Calculated properties

Cu₃NiTe₈ (space group R3̄, no. 148) by r2SCAN meta-GGA → bulk modulus B0 56 GPa